First-principles data

Q: What does transition-state theory on rev-vdW-DF2//r²SCAN+rVV10 (no better than guessing on published processes) give for the initial uptake of tetrakis(dimethylamido)hafnium after the inhibitor acetylacetone (enol) (100 Pa; a full layer wherever it stays) on clean W(110) surface versus an a-HfO2 surface with 6.7 OH groups per nm² (10 Pa precursor partial pressure) (remark: this method missed its lab check on sticking probabilities; first steps on ideal surfaces, not a film's selectivity; one patch of a glass that a learned potential made; the limits are for a further step that takes 1 s or no time; this approach missed its lab check on selectivity; uptake on HfO2 may be too low; uptake on W(110) may be too high)?
A: The lower limit of log10 of the uptake rate on W(110) over that on HfO2 (150 °C) is -6.1, the lower limit of log10 of the uptake rate on W(110) over that on HfO2 (250 °C) is -5.0, the upper limit of log10 of the uptake rate on W(110) over that on HfO2 (150 °C) is 0.0 and the upper limit of log10 of the uptake rate on W(110) over that on HfO2 (250 °C) is 2.7.